| Compound | Symmetry | Case | Theory | Result |
|---|---|---|---|---|
| Ge3 Mn1 Sr1 | P6_3/mmc | - | r2SCAN with spin–orbit coupling | magnetic anisotropy constant 0.15 MJ/m³; magnetic anisotropy energy 0.092 meV per magnetic atom; magnetic anisotropy field 1.2 T; magnetic hardness parameter 1.41; bound on the energy product 19 kJ/m³ |
| Ti5Fe4Ag | P4/mmm | - | r2SCAN with spin–orbit coupling | magnetic anisotropy constant -0.16 MJ/m³; magnetic anisotropy energy -0.034 meV per magnetic atom |
| Al1 Mn1 Ru1 Sc1 | F-43m | - | r2SCAN with spin–orbit coupling | magnetic anisotropy constant 0.045 MJ/m³; magnetic anisotropy energy 0.017 meV per magnetic atom |
| ordered BeSnAs0.5P1.5 | C2 | n-type carriers | HSE06 with spin–orbit coupling | Seebeck coefficient at 900 K (doping 1e+18 per cm³) -630 μV/K; Seebeck coefficient at 900 K (doping 1e+19 per cm³) -433 μV/K; Seebeck coefficient at 900 K (doping 1e+20 per cm³) -246 μV/K; Seebeck coefficient at 900 K (doping 1e+21 per cm³) -119 μV/K |